{"formula": "TiTa4Se2S6", "sg": "P63/mmc", "xc": "r2SCAN+rVV10", "E_f [eV/atom]": -1.32}
{"formula": "MnSb2Se5", "sg": "P21/m", "xc": "HSE06+D3", "E_f [eV/atom]": -0.37}
{"formula": "FeNi2Bi", "sg": "Pmna", "xc": "r2SCAN+rVV10", "E_f [eV/atom]": -0.05}
{"formula": "FeZrF7", "sg": "C2/m", "xc": "r2SCAN+U+rVV10", "E_f [eV/atom]": -3.42}
{"formula": "MgZnBeO3", "sg": "P1", "xc": "r²SCAN", "E_f [eV/atom]": -2.45}
{"formula": "ZrSi2N4", "sg": "P21", "xc": "r²SCAN", "E_f [eV/atom]": -1.34}
{"formula": "BiNiO2F", "sg": "Cm", "xc": "HSE06+D3", "E_f [eV/atom]": -1.60}
{"formula": "Cu2Al2O5", "sg": "C2/m", "xc": "r²SCAN", "E_f [eV/atom]": -2.09}
{"formula": "Bi3NbO3", "sg": "P2_1", "case": "non-spin-polarized", "xc": "r2SCAN+rVV10", "E_f [eV/atom]": -1.54}
{"formula": "Sc2InN3", "sg": "Cmc2_1", "xc": "r²SCAN", "E_f [eV/atom]": -1.30}
{"formula": "PtIn2Se5", "sg": "R-3m", "xc": "r2SCAN+rVV10", "E_f [eV/atom]": -0.56}
{"formula": "Cs3MnCl5", "sg": "I4/mcm", "xc": "r2SCAN+U", "E_f [eV/atom]": -2.09}
{"formula": "Mn2NiZn", "sg": "Fm-3m", "xc": "r²SCAN", "E_f [eV/atom]": -0.19}
{"formula": "CaAu3BiF2", "sg": "P4mm", "xc": "r²SCAN", "E_f [eV/atom]": -1.42}
{"formula": "NiZrSnO6", "sg": "P21/c", "xc": "r2SCAN+U+rVV10", "E_f [eV/atom]": -2.12}
{"formula": "AgMn3F8", "sg": "P-1", "xc": "r2SCAN+U", "E_f [eV/atom]": -2.60}
{"formula": "LiBiPo2", "sg": "R-3m", "xc": "r2SCAN+rVV10", "E_f [eV/atom]": -0.44}
{"formula": "HfNb4N3", "sg": "I4/mmm", "xc": "GGA-PBEsol", "E_f [eV/atom]": -1.14}
{"formula": "Co2GaF7", "sg": "P2_12_12", "xc": "r2SCAN+U", "E_f [eV/atom]": -2.57}
{"formula": "Y2Zr4O11", "sg": "C2/m", "xc": "r²SCAN", "E_f [eV/atom]": -3.78}
{"formula": "Na2HgSn", "sg": "P6_3/mmc", "xc": "r2SCAN+rVV10", "E_f [eV/atom]": -0.29}
{"formula": "Ni2NbO5", "sg": "P2/c", "xc": "r2SCAN+U", "E_f [eV/atom]": -1.94}
{"formula": "NaMnCuAsTe", "sg": "P3m1", "xc": "r²SCAN", "E_f [eV/atom]": -0.48}
{"formula": "LiGeSe", "sg": "P-3m1", "xc": "GGA-PBEsol", "E_f [eV/atom]": -0.64}